Simulation summary

compound	case	theory	remark	result
α-aluminum(III) oxide	Ge_Al–Hf_Al pair, charge -1, spin 1/2, about C3 symmetry, nucleus: Al with 6 O at 1.86 to 1.99 Å, 3.33 Å from the atom with the most spin	PBEsol on HSE06 geometries	-	e²qQ/h of ²⁷Al 2.33 MHz; spin-up minus spin-down electron count in the atom's Voronoi cell 0.011 electrons
wurtzite aluminium nitride	C_N–C_N pair, charge +1, spin 1/2, about Cs symmetry, nucleus: Al with 2 N at 1.82 Å and 2 C at 1.87 to 1.97 Å, 1.87 Å from the atom with the most spin	DFT-HSE06	this charge is never the stable one	e²qQ/h of ²⁷Al 16.5 MHz; quadrupolar asymmetry parameter ηQ 0.19; spin-up minus spin-down electron count in the atom's Voronoi cell -0.002 electrons; integrated s spin density inside the atomic PAW sphere -0.002 electrons; Np↑ − Np↓ in the atom's PAW sphere -0.004 electrons